Calculated properties

[r2SCAN+U] AgCu₃O₂ (R3̄m, No. 166): shear modulus = 9 GPa, Young's modulus = 25 GPa
[r2SCAN meta-GGA] MgAl₂Ti₃O₁₀ (P1̄, No. 2): shear modulus = 106 GPa, Young's modulus = 269 GPa
[r2SCAN+rVV10] SrZnSbAs (I4/mmm): shear modulus = 34 GPa, Young's modulus = 82 GPa
[r2SCAN meta-GGA] Fe3AlSn2 (P6/mmm): shear modulus = 65 GPa, Young's modulus = 162 GPa
[r2SCAN+rVV10] Cs₂CdGeSe₄ (Pca2₁, No. 29): shear modulus = 10 GPa, Young's modulus = 27 GPa
[r2SCAN meta-GGA] Sc3HfN4 (P63/mmc): shear modulus = 170 GPa, Young's modulus = 408 GPa
[r2SCAN meta-GGA] cubic YSn₃: shear modulus = 18 GPa, Young's modulus = 49 GPa
[r2SCAN meta-GGA] ErCoB₄ (Cmmm, No. 65): shear modulus = 185 GPa, Young's modulus = 424 GPa
[r2SCAN+rVV10] SrPtH4 (C2/c): shear modulus = 22 GPa, Young's modulus = 56 GPa
[r2SCAN meta-GGA] TaBe₃ (R3̄m, No. 166): shear modulus = 152 GPa, Young's modulus = 351 GPa
[r2SCAN meta-GGA] Ta₃Be₂GaC (P3m1, No. 156): shear modulus = 96 GPa, Young's modulus = 245 GPa
[r2SCAN+D4] As₂Te₂S (R3̄m, No. 166): shear modulus = 22 GPa, Young's modulus = 54 GPa
[r2SCAN meta-GGA] LiVMoN₃ (P6₃mc, No. 186): shear modulus = 111 GPa, Young's modulus = 282 GPa
[r2SCAN meta-GGA] Ta₃Zn₃C (Fd3̄m, No. 227): shear modulus = 127 GPa, Young's modulus = 312 GPa
[r2SCAN meta-GGA] Zn₂AuAlTe₄ (I4̄2m, No. 121): shear modulus = 23 GPa, Young's modulus = 60 GPa
[r2SCAN meta-GGA] KMn₃N (P4/mmm, No. 123): shear modulus = 15 GPa, Young's modulus = 41 GPa
[r2SCAN meta-GGA] CuBeSe₂ (I4̄2d, No. 122): shear modulus = 16 GPa, Young's modulus = 45 GPa
[r2SCAN+rVV10] CuGe₂P₃ (Cc, No. 9): shear modulus = 59 GPa, Young's modulus = 147 GPa
[r2SCAN+rVV10] Li₂HgSiTe₄ (I4̄2m, No. 121): shear modulus = 12 GPa, Young's modulus = 32 GPa
[r2SCAN+rVV10] Mo₂SiSe₂S₄ (P2₁/m, No. 11): shear modulus = 35 GPa, Young's modulus = 85 GPa
[r2SCAN meta-GGA] YMoN₃ (C2/c, No. 15): shear modulus = 43 GPa, Young's modulus = 105 GPa
[r2SCAN+D4] SiTeO₄ (P2₁/m, No. 11): shear modulus = 33 GPa, Young's modulus = 79 GPa
[r2SCAN meta-GGA] Li11Ni5Ge4O17F3 (P-1): shear modulus = 92 GPa, Young's modulus = 225 GPa
[r2SCAN+rVV10] BaZrPo3 (Pnma): shear modulus = 20 GPa, Young's modulus = 50 GPa
[r2SCAN meta-GGA] kesterite Ag₂ZnSnTe₄: shear modulus = 16 GPa, Young's modulus = 42 GPa
[r2SCAN meta-GGA] La₁₂Sc₇Ga₁₂SbO₄₈ (R3̄, No. 148): shear modulus = 71 GPa, Young's modulus = 185 GPa
[r2SCAN meta-GGA] K₂Ag (I4/mcm, No. 140): shear modulus = 5 GPa, Young's modulus = 13 GPa
[r2SCAN meta-GGA] SrLa₂Nb₂WO₁₂ (C2/c, No. 15): shear modulus = 32 GPa, Young's modulus = 87 GPa
[r2SCAN+rVV10] SnSb (tin antimonide) (P6₃/mmc, No. 194): shear modulus = 15 GPa, Young's modulus = 37 GPa
[r2SCAN meta-GGA] BaCaMg₄Bi₄ (P3̄m1, No. 164): shear modulus = 25 GPa, Young's modulus = 61 GPa
[r2SCAN meta-GGA] K3Ba2P (R-3m): shear modulus = 3 GPa, Young's modulus = 7 GPa
[DFT (PBEsol)] K₅Li₂Sr₂Te₃ (P3̄m1, No. 164): shear modulus = 4 GPa, Young's modulus = 11 GPa